We ran rev-vdW-DF2 on scission of surface-bound CNH into surface-bound NH and a carbon adatom on Pt(111) (remark: the saddle has no imaginary mode on a rigid slab; a much lower path may exist) and found that its C-N distance in the transition state (breaking bond) is 1.61 Å, its net Bader charge on the adsorbate in the transition state is -0.52 e and its zero-point correction to the forward barrier is 0.02 eV. When the La_Zr-Cl_O associate in baddeleyite (zirconium(IV) oxide) (charge +1, spin 1/2, on the O site with 3 Zr at a mean 2.09 Å, about C1 symmetry, nucleus: O with 3 Zr at 2.03 to 2.18 Å, 2.65 Å from the atom with the most spin) is calculated with r2SCAN on HSE06 geometries (remark: this charge is never the stable one; in a test radical the isotropic part was over 25% off the all-electron value), the isotropic ¹⁷O hyperfine coupling a is -10.7 MHz and the axial ¹⁷O hyperfine coupling b (A∥ = a + 2b) is -9.59 MHz. When the Zr_Sc-N_O associate in cubic scandium sesquioxide (Ia-3) (minimum-energy configuration at every charge state) is calculated with HSE06 (remark: not checked against measurements), the relaxation volume (charge -2, Fermi level at the valence band top) is 9.8 Å³, the relaxation volume (charge -2, Fermi level at the conduction band bottom) is 7.2 Å³, the slope of the formation energy with tensile biaxial strain in the (001) plane (charge -2, Fermi level at the valence band top, minimum over orientations) is -127 meV/%, the slope of the formation energy with tensile biaxial strain in the (001) plane (charge -2, Fermi level at the valence band top, maximum over orientations) is -124 meV/%, the slope of the formation energy with tensile strain under uniaxial stress along [110] (charge -2, Fermi level at the valence band top, minimum over orientations) is -82 meV/% and the slope of the formation energy with tensile strain under uniaxial stress along [110] (charge -2, Fermi level at the valence band top, maximum over orientations) is -13 meV/%. We ran r2SCAN+rVV10 on a top Ga atom (originally bonded to 6 F) carrying 3 OCH3 (the surface has 3 F fewer) on hexacoordinate site on the (01-12) face of GaF3 (2.01 nm^2 surface supercell) (remark: a state may be metastable) and found that its Bader charge of the Ga atom is 2.12 e, its total Bader charge of the ligands is -1.80 e, its outward displacement of the Ga atom is -0.06 Å, its length of the Ga atom's shortest bond to the surface is 1.91 Å and its number of the Ga atom's remaining bonds to the surface is 3. When a shorted capacitor of polar (Pca21) Hf0.5Zr0.5O2 (001) between Ti-ended TiC(111) electrodes (8 cation planes thick, ordered alloy, rock-salt TiC strained to fit the film, abrupt single-domain model, polarization counted from cubic fluorite, polarized from bottom to top, with one O moved from the film's outermost layer into the electrode at the bottom interface, one per 79 Å², neutral cell) is calculated with r2SCAN+rVV10 (remark: not checked against measurements; an electrode reconstructed; the defect may be spread over several sites; the film became distorted at an interface), the distance from the emptied site to the nearest Zr (after relaxation) is 2.03 Å, the distance from the emptied site to the nearest Ti (after relaxation) is 2.08 Å, the distance from the emptied site to the nearest O (after relaxation) is 2.73 Å, the distance from the emptied site to the nearest C (after relaxation) is 2.78 Å, the distance from the moved O to the nearest Ti (after relaxation) is 2.04 Å and the distance from the moved O to the nearest C (after relaxation) is 2.96 Å. When polar orthorhombic (Pca21) HfO2 with uncompensated vacancies on 3.12% of the O sites ((001) film at -2% biaxial strain, Hf32O62 cell, uniform polarization reversal through the tetragonal structure) is calculated with PBEsol (remark: not checked against measurements), the switching barrier is 76.2 meV per formula unit, the energy of the reversed state relative to the start, with the dopants left in place is 0.0 meV per formula unit and the spontaneous polarization (half the charge switched along c) is 61.2 μC/cm². When an O vacancy with added 2 H near the interface of amorphous HfO2 on amorphous SiO2 (1.5 Å into the amorphous SiO2 from interface 1) is calculated with HISS (remark: one site in one model; the passivant doesn't stay bonded at the defect; includes a wider rearrangement of the stack; an unsure charge correction; its depth differs with its charge; the same calculation in HSE06 missed its lab check), the transition level above valence band of amorphous HfO2 (+4/+2) is 3.01 eV. When thermal ALD of CuAl2 on Al/Cu-terminated θ-CuAl2(101) from Cu(acac)2, then AlH3(N(CH3)3) (doses: 10 Pa for 2 s then 100 Pa for 10 s, with 5 s purges, acac: acetylacetonate) is calculated with a mean-field microkinetic model on RPBE//rev-vdW-DF2 (worse than guessing on published processes) (remark: this model missed its lab check; growth from the precursor alone may be false; the precursor already loosens a ligand as it lands; the model has no sink for the precursor's carbon, so any that stays limits growth; saturation is unsure, as dense layers rebuild the surface; the cycles deposit an excess of the co-reactant's metal, off the film's composition, with solid Al2O3 favoured; the co-reactant alone keeps depositing its own metal; not yet steady), the net Al growth per cycle (200 °C) is 2000 atoms/nm² and the net Cu growth per cycle (200 °C) is 1.3 atoms/nm². We ran r2SCAN on Co substituting for Ru at the coincidence interface of RuAl(110) with Ti-terminated TiN(111) (one solute atom per 1.64 nm², matched at 13:21 surface cells, rotated by 11.3°, TiN strained by 1.7% and -1.2%) (remark: this method missed its lab check; an idealized interface, with no sites tried inside the TiN; the conductor would break within itself first) and found that its Rice-Wang change in the work of separation per solute atom (negative if embrittling) (solute on the RuAl fracture surface) is -0.21 eV and its change in the work of separation per area (solute on the RuAl fracture surface) is -0.02 J/m². When Sn replacing In, plus added F, near the interface of an amorphous HfO2 layer on amorphous In2O3 (d_int = 6.6 Å (in a-In2O3, from interface #1)) is calculated with TASK (remark: one site in one model; a metastable level in HSE06; the glass itself may hold the carrier; the passivant doesn't stay bonded at the defect; includes a wider rearrangement of the stack; involves a charge at which the stack's own anions bond to each other; the same calculation in HSE06 missed its lab check), the transition level above valence band of amorphous In2O3 (+2/+1) is 1.09 eV. When Ta(NMe2)5 adsorbed on a free monolayer of WS2 (molecular adsorption, coverage 0.72 nm⁻²) is calculated with RPBE-D3//r2SCAN+rVV10 (remark: not checked against measurements), the adsorption energy (negative if bound) is -0.92 eV. When the reconstructed (101) surface of α-cristobalite SiO2 with NH2, with 3.7 HCl per nm² adsorbed (1.63 nm^2 surface supercell) is calculated with HSE06//r2SCAN+rVV10 (remark: the surface is metastable, as it has a lower form), the highest occupied level of the slab's upper half (relative to vacuum) is -7.31 eV and the lowest unoccupied level of the slab's upper half (relative to vacuum) is -1.57 eV.